Calculated properties

r2SCAN+rVV10 predicts that the Si₂H₆ + bare siloxane-terminated α-quartz SiO₂(0001) system (molecular adsorption, coverage 0.70 nm⁻²) (remark: not checked against measurements) has an electronic adsorption energy ΔE_ads, exothermic negative of -0.23 eV.